Simulation summary

According to ωB97M-V/C-PCM//B3LYP-D4, the hydrolytic cleavage of the Si–N bond of Si(NH2)2-NH in the cyclic silicon nitride cluster Si(NH2)2NH(SiH2NH)3 by aqueous acid (H3O⁺) (3 extra explicit H2O, [etchant] = 1 M, associative alternative to the lowest pathway found) (remark: this method missed its lab check; ωB97M-V's Si-N barriers are far below those from measured etch rates) has a Gibbs energy barrier at 25 °C (largest rise from the reactants or any minimum reached first) of 67.8 kJ/mol.
At the ωB97M-V/SMD//B3LYP-D4 level, Si–N bond cleavage by aqueous H2PO4⁻ in the silicon nitride cluster model Si(NHSiH3)2(NH2)-NH2 (1 M etchant, 3 more waters treated explicitly, associative channel) (remark: this method missed its lab check; ωB97M-V's Si-N barriers are far below those from measured etch rates) shows a Gibbs energy barrier at 25 °C (largest rise from the reactants or any minimum reached first) of 33.3 kJ/mol, a log10 of the Eyring rate per bond in s⁻¹ (25 °C, 1 mol/L of etchant) of 7.0 and a log10 of the second-order Eyring rate constant per bond in L mol⁻¹ s⁻¹ (25 °C, dilute limit) of 7.0.
According to r2SCAN-D4/SMD//B3LYP-D4, aqueous-phase scission of the indium–nitrogen bond in InCl2(H2O)-NHIn(OH)2(H2O) (a molecular model for InN) by H3PO4 (3 additional explicit water molecules, 1 M etchant, pathway in which the metal first binds the incoming group) (remark: this method missed its lab check; the metal has fewer neighbors than in many solids, so may react far more easily than its film; the metal may hold too few waters; ωB97M-V's barriers on metals are below measured ones; forms with a further bridge, which can be much lower, were left out) has a Gibbs energy barrier at 25 °C (largest rise from the reactants or any minimum reached first) of 68.9 kJ/mol and a log10 of the Eyring rate per bond in s⁻¹ (25 °C, 1 mol/L of etchant) of 0.7.
At the ωB97M-V/C-PCM//B3LYP-D4 level, Ge–Ge bond scission by NH2O⁻ in water for the germanium model cluster Ge(GeH3)2(OH)–GeH3 (3 extra explicit H2O, [etchant] = 1 M, associative alternative to the lowest pathway found) (remark: this method missed its lab check; ωB97M-V's barriers for Ge and SiGe are far above those from measured etch rates) shows a Gibbs energy barrier at 25 °C (largest rise from the reactants or any minimum reached first) of 76.4 kJ/mol.
At the ωB97M-V/C-PCM//B3LYP-D4 level, the aqueous cleavage of the Si-N bond of Si(NHSiH3)2(NH2)-NH2 (a cluster model of silicon nitride) by water (helped by NH3) (3 further explicit waters, etchant at 1 mol/L, associative path) (remark: this method missed its lab check; ωB97M-V's Si-N barriers are far below those from measured etch rates) shows a Gibbs energy barrier at 25 °C (largest rise from the reactants or any minimum reached first) of 79.5 kJ/mol and a log10 of the Eyring rate per bond in s⁻¹ (25 °C, 1 mol/L of etchant) of -1.1.
At the PBE0-D3(BJ)/SMD//B3LYP-D4 level, aqueous In-O scission with HF2⁻ as the etching species (In(OH)2(H2O)-OIn(OH)2(H2O) cluster for In2O3) (3 additional explicit water molecules, 1 M etchant, pathway in which the metal first binds the incoming group) (remark: this method missed its lab check; the metal has fewer neighbors than in many solids, so may react far more easily than its film; the metal may hold too few waters; ωB97M-V's barriers on metals are below measured ones; forms with a further bridge, which can be much lower, were left out) shows a Gibbs energy barrier at 25 °C (largest rise from the reactants or any minimum reached first) of 36.7 kJ/mol and a log10 of the Eyring rate per bond in s⁻¹ (25 °C, 1 mol/L of etchant) of 6.4.
At the PBE0-D3(BJ)/SMD//B3LYP-D4 level, B-O bond cleavage in the borosilicate glass cluster model BF2-OSi(OH)3 by HF together with H3PO4 in aqueous solution (associative route in 1 M pre-associated etchant with 3 extra explicit solvent waters) (remark: this method missed its lab check; rough, as its top isn't a saddle) shows a Gibbs energy barrier at 25 °C (largest rise from the reactants or any minimum reached first) of 86.1 kJ/mol and a log10 of the Eyring rate per bond in s⁻¹ (25 °C, 1 mol/L of preassociated etchant) of -2.3.
According to r2SCAN-D4/SMD//B3LYP-D4, the aqueous cleavage of the Si-N bond of Si(NH2)(OH)2-NHSiH3 (a cluster model of silicon nitride) by H2F3⁻ (3 further explicit waters, etchant at 1 mol/L, associative path) (remark: this method missed its lab check; probably overstates the barrier, as another protonated group would leave first; ωB97M-V's Si-N barriers are far below those from measured etch rates) has a Gibbs energy barrier at 25 °C (largest rise from the reactants or any minimum reached first) of 28.6 kJ/mol and a log10 of the Eyring rate per bond in s⁻¹ (25 °C, 1 mol/L of etchant) of 7.8.
According to LC-ωPBE-D3(BJ)/SMD//B3LYP-D4, aqueous Si-N scission with HF2⁻ as the etching species (Si(OH)3-N(CH3)SiH3 cluster for SiCN) (1 M etchant, 3 more waters treated explicitly, associative channel) (remark: this method missed its lab check; ωB97M-V's Si-N barriers are far below those from measured etch rates) has a Gibbs energy barrier at 25 °C (largest rise from the reactants or any minimum reached first) of 56.5 kJ/mol and a log10 of the Eyring rate per bond in s⁻¹ (25 °C, 1 mol/L of etchant) of 2.9.
At the LC-ωPBE-D3(BJ)/SMD//B3LYP-D4 level, the wet-etch step in which water cleaves the Ge-O bond of GeF3-OSi(OH)3 (cluster model of Ge silicate) (neat H₂O, associative path, 3 added explicit H₂O) (remark: this method missed its lab check) shows a Gibbs energy barrier at 25 °C (largest rise from the reactants or any minimum reached first) of 48.8 kJ/mol and a log10 of the Eyring rate per bond in s⁻¹ (25 °C, in pure water) of 4.2.
According to PBE0-D3(BJ)/SMD//B3LYP-D4, silicon-germanium bond oxidation by an aqueous etchant of H2O2 plus HF in the SiH(GeH3)2-GeH3 cluster used to model SiGe (stepwise oxidation by 1 molar preassociated etchant with 3 added explicit waters) (remark: this method missed its lab check; ωB97M-V's barriers for Ge and SiGe are far above those from measured etch rates) has a Gibbs energy barrier at 25 °C (largest rise from the reactants or any minimum reached first) of 122.1 kJ/mol and a log10 of the Eyring rate per bond in s⁻¹ (25 °C, 1 mol/L of preassociated etchant) of -8.6.
According to ωB97M-V/C-PCM//B3LYP-D4, Si-O bond cleavage in the borosilicate glass cluster model Si(OH)3-OB(OH)2 by HF together with H3PO4 in aqueous solution (associative route in 1 M pre-associated etchant with 3 extra explicit solvent waters) (remark: this method missed its lab check) has a Gibbs energy barrier at 25 °C (largest rise from the reactants or any minimum reached first) of 66.9 kJ/mol and a log10 of the Eyring rate per bond in s⁻¹ (25 °C, 1 mol/L of preassociated etchant) of 1.1.
According to LC-ωPBE-D3(BJ)/SMD//B3LYP-D4, Si–Si bond rupture on H₂O attack in aqueous medium (silicon represented by the cluster SiH2(SiH3)–SiH3) (2 additional explicit water molecules, pure water, direct pathway without an adduct, not the lowest path found) (remark: this method missed its lab check; rough, as a constrained structure stands in for a saddle) has a Gibbs energy barrier at 25 °C (largest rise from the reactants or any minimum reached first) of 178.2 kJ/mol.
At the ωB97M-V/C-PCM//B3LYP-D4 level, Zr–N bond scission in Zr(OH)3-NHZr(OH)3 (oxidized Zr nitride surface cluster) by aqueous HF in the presence of H3O⁺ (3 extra explicit H2O, [preassociated etchant] = 1 M, via initial coordination of the entering group to the metal) (remark: this method missed its lab check; the metal has fewer neighbors than in many solids, so may react far more easily than its film; the metal may hold too few waters; ωB97M-V's barriers on metals are below measured ones; forms with a further bridge, which can be much lower, were left out) shows a Gibbs energy barrier at 25 °C (largest rise from the reactants or any minimum reached first) of 57.4 kJ/mol and a log10 of the Eyring rate per bond in s⁻¹ (25 °C, 1 mol/L of preassociated etchant) of 2.7.